According to HSE06 on r2SCAN geometries, an O atom (bonded to 3 In and 1 Ga; 2.66 Å from the defect) at an O vacancy holding one H (charge +1; as H on metal; the missing O was bonded to 1 In and 3 Ga; nearest metals Ga at 1.8 Å, In at 2.0 Å, Ga at 2.5 Å, Ga at 2.7 Å and Ga at 3.0 Å) in amorphous In-Ga oxide (In:Ga = 1:1) (remark: such values missed their lab check; a learned potential made the glass) has a quadrupole coupling C_Q of ¹⁷O of 2.34 MHz.
At the r2SCAN+rVV10 level, a periodically repeated stack of (001)-oriented TiO2 and GeO2 layers on a common anatase lattice (3/1 cation-plane stacking, zero stress, P-4m2, ideal anatase axes a ≤ b) (remark: not checked against measurements) shows a lattice constant a of 3.734 Å, a lattice constant b of 3.734 Å, a lattice constant c of 9.594 Å and a volume per formula unit of 33.43 Å³.
According to r2SCAN+rVV10, the reaction O-[C3H9Si]* + Hf(OiPr)4 → O-Hf(OiPr)3* + [C3H9Si]OiPr (Hf(OiPr)4 = tetraisopropoxohafnium) at a full inhibitor layer of (dimethylamino)trimethylsilane (bound by SiMe3(NMe2) + H* → SiC3H9* + C2H7N; 2.8 per nm²) on amorphous SiO2 with 4.1 OH per nm² (1.45 nm² cell) (remark: not checked against measurements; one patch of a glass that a learned potential made; the separated products may be too high; the slab has a lower form) has a reaction energy (from the separated reactants to the separated products) of -0.27 eV.
According to optB88-vdW on rev-vdW-DF2 geometries, an ordered monolayer of the carboxylic acid C7H6O2 (R-COOH → RCOO* + H*, R = phenyl, H* on a surface anion) on bare (111) surface of Cu2O (remark: this kind of calculation missed its lab check; a non-stoichiometric surface may be more stable; at one density or more, not every molecule is bonded to the surface; at one density or more, protons moved, so the layer isn't quite the equation's product; at one density or more, includes a rearrangement of the surface) has a packing density with the lowest energy per molecule (out of 3.23 and 4.84) of 3.23 molecules/nm².